Simulation summary

Crystal  Symmetry  Case  experiment  Theory  Result
ScWP2  P2_1/c  -  -  r2SCAN+rVV10  crystal density 7.24 g cm⁻³; decomposition energy ΔE_d (compound minus competing phases) 95 meV per atom; E_coh 5.90 eV/atom; density of states at the Fermi level 0.23 per eV per atom
TiNb2O5  R-3  -  -  r2SCAN+U  crystal density 5.21 g cm⁻³; decomposition energy ΔE_d (compound minus competing phases) 83 meV per atom
CuO  Cc  -  CuO (tenorite, C2/c): formation enthalpy = -157.3 kJ/mol, or -0.8152 eV/atom (298 K)  r2SCAN+U  heat of formation -0.72 eV/atom
Ga2TaO5  Pca2_1  -  -  DFT-r2SCAN  crystal density 7.13 g cm⁻³; decomposition energy ΔE_d (compound minus competing phases) 35 meV per atom; E_coh 5.90 eV/atom
Fe3O2F5  P2_1/c  -  -  r2SCAN+U  incompressibility 91 GPa
Cs2HgO2  I4/mmm  -  -  DFT-HSE06  calculated minimum vertical gap between the valence and conduction bands 3.64 eV; calculated band-gap energy (incl. SOC) 3.49 eV
InGaS  P31m  -  -  r2SCAN+rVV10  crystal density 5.48 g cm⁻³; decomposition energy ΔE_d (compound minus competing phases) 191 meV per atom; E_coh 3.24 eV/atom; density of states at the Fermi level 0.08 per eV per atom
ZnBe(SeO4)2  P-4  -  -  AFQMC on cohesion (against r2SCAN)  AFQMC correction to E_coh -0.04 eV/atom
Au2RuTe3  Pm  -  -  r2SCAN+rVV10  average volume per atom 23.2 A^3/atom
KAlBi  C2/m  -  -  PET-MAD, harmonic, on a structure that the potential relaxed and DFT didn't  lowest Γ-point optical phonon frequency from a machine-learned potential (negative if imaginary) 57 cm⁻¹; highest zone-centre mode wavenumber from an ML force field neglecting LO/TO splitting 321 cm⁻¹; MLIP-predicted frequency of the softest cell-doubling mode (negative for an unstable mode) 15 cm⁻¹; frequency of the most unstable phonon mode with a machine-learned interatomic potential (negative, or 0 if all modes are stable) 0 cm⁻¹; MLIP maximum phonon frequency 326 cm⁻¹; MLIP-predicted mean phonon wavenumber 133 cm⁻¹
Sc3Se4  Cmmm  -  -  DFT-r2SCAN  modulus of rigidity (G) 46 GPa; Young's modulus 111 GPa
BaV2Se4  I422  -  -  DFT-r2SCAN  heat of formation -1.27 eV/atom
SrSn2Sb2As2  R-3m  -  -  DFT-r2SCAN  crystal density 5.88 g cm⁻³; decomposition energy ΔE_d (compound minus competing phases) 0 meV per atom; E_coh 3.19 eV/atom; density of states at the Fermi level 0.03 per eV per atom
TaPtCu  Ama2  -  -  DFT-r2SCAN  heat of formation -0.42 eV/atom
CaAgCuCl4  P21/c  -  -  DFT-r2SCAN  heat of formation -1.49 eV/atom
Nb2Fe  P-3m1  (02-21) facet  -  DFT-r2SCAN  surface energy σ 2.52 J m-2